DFT results

[HSE06 on r2SCAN geometries] amorphous InGaZnO4, In atom (with a share of the trapped electrons; neighbours O at 2.16, 2.18 and 2.32 Å; H at 2.12 Å; nearest metal Zn at 2.63 Å; 1.94 Å from the defect) at an O vacancy holding one H (charge -1; as H on metal; the missing O was bonded to 2 In and 1 Zn; nearest metals In at 1.9 Å, Zn at 2.2 Å, In at 2.2 Å, Ga at 3.3 Å and Ga at 3.6 Å) (remark: such values missed their lab check, which had only other elements; a learned potential made the glass; it may ionize in a larger cell; metals trap two of the electrons, and in HSE06 such forms are almost never as stable as charge +1; includes a lasting rearrangement of the glass): quadrupole coupling C_Q of ¹¹⁵In = -398 MHz, field-gradient asymmetry η = 0.69
[r2SCAN ΔSCF on HSE06 geometries] Si4O5N2 on (001)-oriented Si, Si atom (bonded to 1 O at 1.64 Å and 3 Si at 2.30 to 2.38 Å; 3.7 Å from the defect's centre; 2.4 Å into the Si from the interface) at an N vacancy (charge +1; 1.0 Å into the amorphous Si4O5N2 from the interface) in a stack (remark: atoms' shifts narrowly missed their lab check; one small model of the interface; atoms move off their sites; the frozen core made Si's shifts 12% too large in test molecules): core-level Si 2p binding-energy shift (relative to the mean line inside the Si without the defect) = 1.05 eV
[r2SCAN+rVV10//rev-vdW-DF2] surface reaction Ti(NH2)Cl2* + H* ⟶ Ti(NH2)Cl* + HCl* on the N/Ti-terminated TiN(100) slab (remark: the same calculation in rev-vdW-DF2 missed its lab check; only an estimate, as no saddle converged; a reactant or product has no intact minimum): activation barrier from the separately adsorbed reactants = 2.28 eV
[RPBE//rev-vdW-DF2] the reaction CNH2* → NH2* + C* on Si-terminated C49-TiSi2(021) (axes a < c < b) (remark: not checked against measurements): reaction energy (each species adsorbed separately) = -1.43 eV
[r²SCAN] ZrO2:Sb (Pca2₁, 18.8% cation-site substitution, 4.69% of O sites vacant for charge balance), zero stress, single Zr26Sb6O61 SQS, single domain, axis 1 ∥ long axis, axis 3 ∥ P (fluorite reference) (remark: not checked against measurements): piezoelectric constant e33 = -0.85 C/m², piezoelectric constant e31 = -1.83 C/m², piezoelectric constant e32 = -1.29 C/m², piezoelectric constant e15 = -0.50 C/m², piezoelectric constant e24 = 0.45 C/m²
[HSE] Ru on Mo's site beside a vacancy of S in free-standing monolayer 2H-MoS2 (remark: not checked against measurements): binding energy (positive if they attract) (between neutral defects) = 1.70 eV
[rev-vdW-DF2 on r2SCAN+rVV10 geometries] non-crystalline GeS2, reaction Ge-S + HF → Ge-F + H-S of one molecule with one Ge-S bond, attack on Ge bonded to 4 S, cleaving one typical 2.23 Å bond to S that bridges 2 Ge at 109° (remark: barely checked against measurements; a learned potential made the glass; probably about 0.2 eV too low, to judge by coupled cluster on molecules): transition-state energy (relative to the free gas and the empty glass) = 0.89 eV, activation barrier (from the molecule's lowest state beside the bond) = 0.88 eV
[ωB97M-V//r2SCAN+rVV10] amorphous HfF4, ligand transfer F* + SiCl4 → Cl* + SiFCl3, which hands Cl to a top Hf atom (originally bonded to 6 F), 1.39 nm² cell (remark: not checked against measurements; one site of one small amorphous model): adsorption energy before reaction (negative if bound) = -0.54 eV, reaction energy (from the separated reactants to the separated products) = -0.35 eV, reaction energy (from the separated reactants to the adsorbed products, before desorption) = -0.83 eV, desorption energy of the gaseous product = 0.49 eV
[r2SCAN+rVV10] pristine W(110), reaction HfI4 → HfI3* + I*, 1.13 nm² surface unit cell: Bader charge of the reacting W atom at the transition state = -0.19 e, Bader charge of the reacting Hf atom at the transition state = 1.36 e, Bader charge of the reacting I atom at the transition state = -0.46 e
[r2SCAN+rVV10//rev-vdW-DF2] (110) NiSi2 surface (space group Fm-3m, no. 225) (remark: not checked against measurements): work function = 4.7 eV; vs measured: NiSi2 (Fm-3m): work function 5.03 eV
[HSE06-D3(BJ)//r2SCAN+rVV10 with a ωB97M-V cluster correction] amorphous SiO2 with 4.1 OH per nm², etch step (*O)Si(OH)3 + H2O(g) → *OH + Si(OH)4(g) (H2O breaking the last Si-O back bond; once the site has reacted with 2 H2O), at the Si that starts bonded to O at 1.61, O at 1.61, O at 1.63 and O at 1.65 Å, whose 1.63 Å bond breaks, 1.45 nm² cell (remark: not checked against measurements; a better way to the gas may need less; one patch of a glass that a learned potential made; one site of one small amorphous model; the surface is metastable, as it has a lower form): desorption energy of the gaseous product = 1.40 eV
[r2SCAN+rVV10] amorphous TiO2 with 4.1 OH per nm², pyridine adsorbed, 1.46 nm² cell (remark: one patch of a glass that a learned potential made): change in the cell's dipole moment on adsorption (positive if its positive end points outward) = 0.52 e Å, zero-point correction to the adsorption energy = 0.07 eV, harmonic entropy of adsorption (250 °C, 1 bar) = -170 J/(mol K)
[scalar-relativistic r2SCAN] free pair of neutral sodium atoms, lowest-energy state found, with respect to the isolated atoms (remark: not checked against measurements): interaction energy (0.1 Å apart) = 9154.0 eV, interaction energy (0.125 Å apart) = 6429.3 eV, interaction energy (0.15 Å apart) = 4756.4 eV, interaction energy (0.2 Å apart) = 2873.6 eV, interaction energy (0.25 Å apart) = 1855.0 eV, interaction energy (0.3 Å apart) = 1234.6 eV
[GGA-PBEsol] w-AlN with 8.33% B on the cation sublattice, ordered as complete columns parallel to c, supercell of Al44B4N48, σ_ij = 0 for all components (remark: the same calculation in r2SCAN+rVV10 missed its lab check): optical permittivity perpendicular to c = 4.62, optical permittivity along c = 4.84
[CCSD(T)//ωB97X-D3(BJ)] the gas-phase dissociative ionization e⁻ + ZrHCl → ZrCl + H⁺ + 2 e⁻ (remark: not checked against measurements; a ground state's spin is unsure): thermochemical threshold energy at 0 K = 16.77 eV
[PBEsol + spin-orbit coupling + Boltzmann transport] PtSi(010) (MnP prototype) with randomly placed, subsequently annealed O atoms at an areal density of 15.0 per nm², ensemble average over 2 supercells, each 134 Å² in surface area (remark: the same calculation in r2SCAN missed its lab check on pure metals): diffuseness 1 - p of electron scattering (share of drift momentum lost, 0 if specular) = 0.755, added resistivity times thickness per surface of a thick film (averaged over current directions) = 20.96 μΩ cm nm, added resistivity times thickness per surface of a thick film (current along [100]) = 19.13 μΩ cm nm, added resistivity times thickness per surface of a thick film (current along [001]) = 22.81 μΩ cm nm
[RPBE//rev-vdW-DF2] *CHOH → *COH + *H on the Co/Si-terminated CoSi(100) facet: activation barrier from the adsorbed reactant = 0.77 eV
[PBEsol on r2SCAN geometries] InP (space group F-43m, no. 216), Ge substituting for In at the (110) antiphase boundary, after in-plane rigid-body translation from the ideal configuration, in the +1 charge state (remark: not checked against measurements; the reference site may not be converged): segregation energy (on the site nearest the fault plane, negative if bound) = -0.344 eV
[HSE06//r2SCAN+rVV10] AlN(10-10) slab, initially bare, with H surface coverage of 4.3 atoms per square nanometre, surface unit cell of 0.93 nm²: shift of the vacuum level from the unmodified surface (against the potential deep in the slab) = 0.45 eV
[ωB97X-D3(BJ)] VOCl2 + HCl abstraction channel of the gas-phase H + VOCl3 reaction: reaction entropy at 298 K and 1 bar = 57.3 J/(mol K), zero-point contribution to the reaction enthalpy = 11.1 kJ/mol
[r2SCAN+rVV10//rev-vdW-DF2] Mo(NH)F4* → MoNF4* + H* on the Mo/N-terminated β-Mo2N(001) surface (remark: the same calculation in rev-vdW-DF2 missed its lab check): activation barrier from the adsorbed reactant = 1.41 eV
[HSE06 on r2SCAN geometries] Si3N4, recoiling N atom, β-Si3N4 structure, off the threefold axes, bonded to 3 Si, 182-atom cell at 0 K, kicked about 3° off [0001], 34° from pointing at a bonded neighbour, on a line that passes 0.1 Å from the N atom 2.9 Å ahead, one trajectory after a recoil of 20.6 eV (remark: not checked against measurements): potential energy over the perfect crystal's (at the trajectory's highest frame) = 16.57 eV
[rev-vdW-DF2] reaction TiCpCl* → TiCl* + (Cp)* on Al-terminated γ-TiAl(110) (remark: this method missed its lab check; the saddle has no imaginary mode on a rigid slab): activation barrier from the adsorbed reactant = 1.75 eV
[PBEsol + Landauer transport] Al at the Σ5 (310)[001] symmetric tilt grain boundary in fcc Rh, substituting for Rh, 1.09 solute atoms per nm² (remark: the same calculation in r2SCAN missed its lab check on pure metals' clean boundaries; may not be converged): specific resistance added to the clean boundary's = 0.016 fΩ m², specific resistance = 0.559 fΩ m², mean electron reflection probability = 56.8 %, Landauer conductance per area = 1.016 ×10¹⁵ S/m²
[B2GP-PLYP-D3(BJ)//ωB97X-D3(BJ)] the gas-phase dissociative electron attachment e⁻ + BF2(OH2) → BF(OH2) + F⁻ (remark: not checked against measurements; a ligand is only loosely held, with no true bond): thermochemical threshold energy at 0 K = 1.71 eV
[optB86b-vdW on r2SCAN geometries] AlTi2C (space group P63/mmc, no. 194), cobalt diffusion via vacancies, on the Al sublattice, in a pair with one Al vacancy (remark: the same calculation in r2SCAN missed its lab check; a lower path may be missing; diffusion in real samples may be far faster): activation energy of diffusion with equilibrium vacancies (against bulk Al) = 3.57 eV
[harmonic transition-state theory on rev-vdW-DF2] elementary step CH3CO* + * → CH3* + CO* on Pt(111) (remark: this method missed its lab check on barriers): log10 of the forward rate constant in s⁻¹ (200 °C) = -0.4, log10 of the forward rate constant in s⁻¹ (300 °C) = 2.0, log10 of the forward rate constant in s⁻¹ (400 °C) = 3.7, log10 of the backward rate constant in s⁻¹ (300 °C, per site at unit coverages) = -4.0
[ωB97X-D3(BJ)] gaseous Al(Me-amd), name: (N,N'-dimethylacetamidinato)aluminium: Hirshfeld charge on the Al atom = 0.10 e, Hirshfeld charge on the N,N'-dimethylacetamidinato ligand = -0.10 e
[ωB97M-V//ωB97X-D3(BJ)] the gas-phase dissociation GaMe2(CF3) → GaMe2 + CF3 (remark: not checked against measurements): bond dissociation energy at 0 K = 3.35 eV
[ωB97M-V//ωB97X-D3(BJ)] gas-phase electron-impact dissociative ionization MnCl(CO)5 + e⁻ → Cl⁺ + Mn(CO)5 + 2e⁻ (remark: not checked against measurements; far from the other functionals; the double hybrid and the other functionals disagree): thermochemical threshold energy at 0 K = 16.38 eV
[HSE06 on r2SCAN+rVV10 geometries] slab model of the orthorhombic Pbcn HfO2 (100) surface (free-standing, 4 cation layers), 4.9 x 5.7 x 5.2 Å reference cell for hkl, uncovered surfaces (remark: not checked against measurements): surface energy (mean of both faces) = 1.9 J/m2, energy relative to the bulk monoclinic (P21/c) phase = 963.9 meV per cation, energy of the crystal that it was cut from relative to the bulk monoclinic (P21/c) phase = 65.5 meV per cation, magnitude of the difference between its faces' vacuum levels = 0.00 eV
[harmonic transition-state theory on optB88-vdW//rev-vdW-DF2] reaction Ru(chd)(CO)2* → Ru(CO)2* + chd* on Ru/Si-terminated CsCl-type RuSi(110), chd: 1,3-cyclohexadiene (remark: the same calculation in rev-vdW-DF2 missed its lab check on barriers): log10 of the forward rate constant in s⁻¹ (200 °C) = -1.2, log10 of the forward rate constant in s⁻¹ (300 °C) = 1.3, log10 of the forward rate constant in s⁻¹ (400 °C) = 3.0, log10 of the backward rate constant in s⁻¹ (300 °C, per site at unit coverages) = 2.9